wurtzite CoO(0001) with 5.7 bridging OH per nm², modelling native cobalt oxide, versus amorphous SiO2 with 4.1 OH per nm², initial uptake of Mo(C6H6)2 with no inhibitor, 10 Pa precursor partial pressure
functional: transition-state theory on rev-vdW-DF2//r2SCAN+rVV10 (no better than guessing on published processes)
remark: this method missed its lab check on sticking probabilities; first steps on ideal surfaces, not a film's selectivity; one patch of a glass that a learned potential made; the limits are for a further step that takes 1 s or no time; the slab has a lower form; this approach missed its lab check on selectivity; this method nearly closes the oxide's gap; uptake on SiO2 may be too low; uptake on oxidised Co may be too low
lower limit of log10 of the uptake rate on oxidised Co over that on SiO2 at 150 °C: -2.4
lower limit of log10 of the uptake rate on oxidised Co over that on SiO2 at 250 °C: -1.8
lower limit of log10 of the uptake rate on oxidised Co over that on SiO2 at 350 °C: -1.4
upper bound on log10(rox-Co/r_SiO2) at 150 °C: 1.0
upper bound on log10(rox-Co/r_SiO2) at 250 °C: 3.6
upper bound on log10(rox-Co/r_SiO2) at 350 °C: 5.3